DFT results

[PBEsol] Pt in Fm-3m, solute element Co at the (111)-oriented free surface, unreconstructed vicinal (332) surface, close-packed B-type steps (triangular microfacet), terrace width 12.8 Å, one Co per 8.3 Å of step length, relative to Co substituting for a surface Pt atom at the terrace center (remark: not checked against measurements): site energy (in place of a step-edge Pt atom) = -0.05 eV, site energy (in place of a top-layer Pt atom at the step's foot) = 0.02 eV, site energy (attached to the step as an adatom, with the extra Pt atom at the bulk's energy) = 0.38 eV, site energy (as an adatom on the terrace, with the extra Pt atom at the bulk's energy) = 1.10 eV
[RPBE on rescaled PBEsol geometries] Rh in Fm-3m, solute element Ag at the (111)-oriented free surface, unreconstructed vicinal (332) surface, close-packed B-type steps (triangular microfacet), terrace width 12.3 Å, one Ag per 8.0 Å of step length, relative to Ag substituting for a surface Rh atom at the terrace center (remark: not checked against measurements): site energy (in place of a step-edge Rh atom) = -0.36 eV, site energy (in place of a top-layer Rh atom at the step's foot) = 0.74 eV, site energy (attached to the step as an adatom, with the extra Rh atom at the bulk's energy) = -0.37 eV, site energy (as an adatom on the terrace, with the extra Rh atom at the bulk's energy) = 0.00 eV
[HSE06 on r2SCAN geometries (VASP)] GaP (gallium phosphide) in F-43m, interstitial helium at a coherent (111) twin boundary, rotational twin boundary, q = 0, energies referenced to the lowest-energy site in the bulk (remark: not checked against measurements): site energy (0.1 Å from the fault's middle towards the anion face, beside 3 Ga and 3 P) = -0.214 eV
[r2SCAN (VASP)] BAs in F-43m, interstitial copper at a coherent (111) twin boundary, rotational twin, q = +1, referenced to its lowest-energy bulk site on the polar fault's low-energy side (remark: not checked against measurements; uncertain by about 0.005 eV from the potential step across the fault): site energy (8.0 Å from the fault's middle towards the cation face, beside 4 B) = 0.030 eV, site energy (8.0 Å from the fault's middle towards the anion face, beside 4 As and 6 B) = 1.139 eV
[r2SCAN (VASP)] SiC in F-43m, Cu in an interstitial site at the intrinsic (111) stacking fault, charge state +1, relative to its most stable bulk site on the lower-energy side of the polar fault (remark: not checked against measurements; uncertain by about 0.01 eV from the potential step across the fault): site energy (11.0 Å from the fault's middle towards the anion face, beside 4 C) = 0.247 eV, site energy (13.5 Å from the fault's middle towards the anion face, beside 4 C) = 0.245 eV, site energy (13.5 Å from the fault's middle towards the cation face, beside 4 Si and 6 C) = 1.627 eV
[HSE06 on r2SCAN geometries (VASP)] CdSe (cadmium selenide) in P63mc, Br solute atom at an Se lattice site near the I2 SF on (0001), charge state +1, relative to its bulk site on the lower-energy side of the polar fault (remark: not checked against measurements; uncertain by about 0.01 eV from the potential step across the fault): site energy (0.4 Å from the fault's middle towards the anion face, in cubic stacking) = 0.021 eV, site energy (3.1 Å from the fault's middle towards the cation face, in cubic stacking) = 0.049 eV, site energy (4.0 Å from the fault's middle towards the anion face, in hexagonal stacking) = -0.003 eV